crystal  system  theory  remark  d_min(Cd–O), q = -2 [angstrom]  Cd off-site displacement, q = -2 [angstrom]
ferroelectric orthorhombic ZrO₂  Cd substituting for Zr (Cd_Zr)  DD-RSH-CAM  this charge state isn't settled  2.16  0.07